DFT results

r2SCAN+rVV10 gives amorphous HfO2 with 6.7 F per nm², with adsorbed ClF3 (molecular adsorption, coverage 0.84 nm⁻²) (remark: not checked against measurements; partly dissociated, with a bond stretched by over 18%; one small patch, and a learned potential made the glass; the surface is metastable, as it has a lower form; at best metastable, as a reacted form is lower in r2SCAN+rVV10) an adsorption energy, defined as E(adsorbate/surface) − E(surface) − E(free adsorbate) of -1.20 eV.
rev-vdW-DF2 gives the band of the rock of CH2 bonded to C and Ru (mixed with the twist of CH2 bonded to C and Ru; the 2nd highest in wavenumber of 3 such; one mode per cell) at the reacting site after the step Ru(dmbd)(CO)3 → Ru(dmbd)(CO)2* + CO (dmbd = 2,3-dimethylbutadiene) on hydroxylated α-Al2O3(0001), with 15.3 bridging OH per nm² (1.4 nm² cell) (remark: such values missed their lab check in r2SCAN+rVV10; the product may have lower forms) a band position (harmonic approximation) of 797 cm^-1.
r2SCAN+rVV10 predicts that a gain peak (mostly the antisymmetric deformation of CH3 bonded to C; the lower in wavenumber of 2 such) in the infrared difference spectrum (after less before, reacting groups only, field normal to the surface, 20 cm-1 line width) of the step SiH3(NiPr2) → SiH3* + NiPr2* on clean Ru(0001) surface (supercell cross-section 1.0 nm²) (remark: not checked against measurements; the product may have lower forms) has an IR intensity gain per cell, expressed as a single line of equal peak height of 4.7 km/mol.
rev-vdW-DF2 predicts that an ordered monolayer of the carboxylic acid C13H26O2 (R-COOH → RCOO* + ½ H2, R = dodecyl) on bare WC(0001), ending in W (3.9 molecules per nm², 2 per cell) (remark: this kind of calculation missed its lab check; such changes were mostly too negative; a carboxylate has bent over, and binds through its carbon too) has a coating-induced work function change of -1.36 eV.
r2SCAN with semicore states gives an O atom (bonded to 1 In, 1 Ga and 2 Zn at 1.86 to 2.25 Å) in amorphous In-Ga-Zn-O (In:Ga:Zn = 1:1:4) (melt-quench model no. 5, without defects) (remark: such values missed their lab check; a learned potential made the glass; the sign means little, as η is near 1) a C_Q (e²qQ/h) of ¹⁷O of 1.61 MHz.
DFT-r2SCAN predicts that an O atom (bonded to 3 In and 2 Zn; 3.52 Å from the defect) at interstitial H (charge +1; as a hydroxyl; nearest metals Zn at 2.5 Å, Zn at 2.5 Å, Zn at 2.5 Å, In at 2.7 Å and In at 2.8 Å) in amorphous In-Zn-O with In:Zn = 1:1 (remark: not checked against measurements; a learned potential made the glass; includes a lasting rearrangement of the glass; without the cell's charged background, about 0.2 eV higher per unit of positive charge; with the core hole its sign may differ) has an initial-state O 1s core-level shift (CLS) from the mean O binding energy in the defect-free film of -0.06 eV and an initial-state O 1s core-level shift (CLS) from the same atom's binding energy in the pristine structure of -0.06 eV.
r2SCAN+rVV10 + transition-state theory with a kT/h prefactor predicts that a near-interface Si dangling bond with three O neighbours in SiO2/Si(001) (model 2) (2.6 Å into the amorphous SiO2 from interface 1, total charge 0, reaction: Si• + H2O → Si-OH + H) (remark: one path at one site in one model; the bonds that change differ from those named; the products have a lower arrangement; not checked against measurements) has a log10 of the backward rate constant in s⁻¹, including ZPE correction, at 125 °C of 2.3 and a log10 of the backward rate constant in s⁻¹, including ZPE correction, at 400 °C of 6.8.
PBEsol on r2SCAN geometries gives interstitial Re in amorphous W36Si14N50 (largest interstitial voids as initial sites, relaxed, arithmetic mean over sites) (remark: the same calculation in r2SCAN missed its lab check; a learned potential made the glass; the glass settled further at some sites; single hops understate the barrier to diffusion) a migration barrier of the lowest-energy single hop, relative to its starting site of 1.31 eV and a solution energy at the transition state of the lowest-barrier hop (bulk Re reference) of 2.39 eV.